Relaxed structures from a DFT study of a free-standing 0.75 nm diameter [100] nanowire of Os2Al3 (I4/mmm); 10 atoms per repeat

They can include metastable forms, forms that only their symmetry keeps from distorting, and reference structures, such as a clean host or a free molecule. Many lattices were held, and may come from another functional.

A wire (6 Al and 4 Os atoms), relaxed in PBEsol:
10
Lattice="3.1061 0 0 0 18.5 0 0 -9.25 16.0215" pbc="T F F"
Al 0 4.276 4.891
Os 1.553 5.734 6.222
Os 1.553 2.86 6.293
Al 0 7.1 7.607
Al 0 1.493 7.741
Al 0 4.369 7.759
Os 1.553 2.865 9.162
Os 1.553 5.961 9.313
Al 0 4.284 10.493
Al 0 7.308 10.627

A wire (6 Al and 4 Os atoms, spin-polarized), relaxed in r2SCAN:
10
Lattice="3.1061 0 0 0 18.5 0 0 -9.25 16.0215" pbc="T F F"
Al 0 4.306 4.905
Os 1.553 2.817 6.246
Os 1.553 5.757 6.223
Al 0 7.087 7.633
Al 0 4.335 7.728
Al 0 1.515 7.767
Os 1.553 2.865 9.187
Os 1.553 5.957 9.312
Al 0 4.306 10.483
Al 0 7.304 10.625
